Calculations on the reaction PH3(g) → PH2* + H* (dissociative adsorption; PH2 goes to the Al atom and H to the Sb atom) at two bonded surface atoms (bare Al and bare Sb) on AlSb(110) surface without adsorbates (1.61 nm² cell) with r2SCAN+rVV10 yield a d(P–Al) at the TS (bond formed) of 2.43 angstrom, a d(H–Sb) at the TS (bond formed) of 2.03 angstrom, a d(P–H) at the TS (bond cleaved) of 2.01 angstrom and a lower bound on the TS imaginary frequency of 570 cm⁻¹.